First-principles data

Ga2Al2P3As (P3m1, trigonal), neutral Al-site vacancy (V_Al) (next to 4 P), 32-atom cell, from the pure elements | PBEsol+D3 (remark: doubtful: it includes the strain energy of another functional's geometry) | formation energy 4.8 eV
Hf2NiCu3Ga2 (P3m1, trigonal), neutral Cu-on-Ga antisite defect (Cu_Ga) (next to 6 Cu), 32-atom cell, from the pure elements | rev-vdW-DF2 (remark: doubtful: it includes the strain energy of another functional's geometry) | formation energy 0.9 eV
HfZrS2Se2 (P21/m, monoclinic), neutral Hf-site vacancy (V_Hf), 24-atom cell, from the pure elements | rVV10 | formation energy 5.8 eV
MgLa2Rh4Si3 (P-4m2, tetragonal), neutral La self-interstitial (La_i), 30-atom cell, from the pure elements | PET-OMat-S (machine-learned potential) | formation energy 3.5 eV
RbKPb2As2 (P3m1, trigonal), neutral K-site vacancy (V_K), 24-atom cell, from the pure elements | r2SCAN meta-GGA | formation energy 2.0 eV
PdNi2Ge2Si (P4mm, tetragonal), neutral Ge-site vacancy (V_Ge) (next to 4 Ni, 4 Pd and 1 Si), 24-atom cell, from the pure elements | DFT (PBEsol) | formation energy 0.2 eV
MnAu2Ga (Fm-3m, cubic), neutral Ga-site vacancy (V_Ga), 32-atom cell, from the pure elements | DFT (PBEsol) | formation energy 1.0 eV
ScInAl6N8 (P3m1, trigonal), neutral O interstitial (O_i), 48-atom cell, from the pure elements | DFT (PBEsol) | formation energy 0.1 eV
Sr2Zn7Al (P-4m2, tetragonal), neutral Zn-site vacancy (V_Zn) (site 4 of 5), 30-atom cell, from the pure elements | r2SCAN meta-GGA | formation energy 1.1 eV
Ca5Ge3 (I4/mcm, tetragonal), neutral Ge self-interstitial (Ge_i), 32-atom cell, Ge-rich | DFT (PBEsol) | formation energy 0.5 eV
Y2Sc4InN7 (R-3m, rhombohedral), neutral Y-site vacancy (V_Y), 42-atom cell, from the pure elements | MACE-MPA-0 (machine-learned potential) | formation energy 5.9 eV
MoVS3Se (Pmm2, orthorhombic), neutral Se-on-S antisite defect (Se_S) (site 3 of 3), 24-atom cell, from the pure elements | HSE06+D3(BJ) (remark: doubtful: it includes the strain energy of another functional's geometry) | formation energy 0.4 eV
VCuGa2 (P4/mmm, tetragonal), neutral vanadium-on-Cu antisite defect, 32-atom cell, from the pure elements | r²SCAN+SOC | formation energy 0.4 eV
RbVBr3 (P63/mmc, hexagonal), neutral vanadium-site vacancy (v_V), 30-atom cell, from the pure elements | SevenNet-l3i5 (machine-learned potential) | formation energy -0.3 eV
Ni2AuCu (I-4m2, tetragonal), neutral Au-on-Ni antisite defect (Au_Ni) (site 1 of 2), 32-atom cell, from the pure elements | r²SCAN+rVV10 (remark: doubtful: it includes the strain energy of another functional's geometry) | formation energy 0.1 eV
CuBSSe (I212121, orthorhombic), neutral S-on-B antisite defect (S_B), 32-atom cell, from the pure elements | r2SCAN meta-GGA | formation energy 3.4 eV
Mg5Sc3 (Cmmm, orthorhombic), neutral Mg-site vacancy (V_Mg) (site 3 of 3), 32-atom cell, Mg-rich | DFT-LDA (remark: doubtful: it includes the strain energy of another functional's geometry) | formation energy 1.7 eV
Sn3GeSi2 (Cm), neutral Ge-on-Sn antisite (next to 1 Ge and 3 Sn), 36-atom cell, from the pure elements | r2SCAN meta-GGA | formation energy 0.0 eV
YNb2Ru3 (P4/mmm, tetragonal), neutral Nb self-interstitial (Nb_i), 24-atom cell, from the pure elements | DFT-LDA (remark: doubtful: it includes the strain energy of another functional's geometry) | formation energy 4.4 eV
ZrPtSe2Te2 (P3m1), neutral Se vacancy (site 3 of 4), 36-atom cell, from the pure elements | rVV10 | formation energy 3.0 eV
Ca4InSb (P4/mmm), neutral Ca vacancy, 24-atom cell, from the pure elements | TM (remark: doubtful: it includes the strain energy of another functional's geometry) | formation energy 1.8 eV
AgF3 (silver trifluoride) (Im-3, cubic), neutral F-site vacancy (V_F), 32-atom cell, F-rich | DFT (PBEsol) | formation energy 1.5 eV
Rh3Al4 (R-3m, rhombohedral), neutral Al-site vacancy (V_Al) (13-fold site), 28-atom cell, Rh-rich | r²SCAN+SOC (remark: doubtful: it includes the strain energy of another functional's geometry) | formation energy 1.6 eV
MoSi2C3 (P63mc, hexagonal), neutral Cu interstitial (Cu_i), 48-atom cell, from the pure elements | r2SCAN meta-GGA | formation energy 3.4 eV